Calculated properties

Q: What does PBEsol give for HfTiCN (#160) (cell parameters taken from VTiCN)?
A: The phonon-limited resistivity at 300 K is 7 μΩ cm.

Q: What does r²SCAN give for La3ScS4 (Cmmm)?
A: The phonon-limited resistivity at 300 K is 30 μΩ cm.

Q: What does PBEsol give for TiV2 (I4/mmm) (remark: doubtful)?
A: The phonon-limited resistivity at 300 K is 51 μΩ cm.

Q: What does r²SCAN give for Ru7Al (#225)?
A: The phonon-limited resistivity at 300 K is 19 μΩ cm.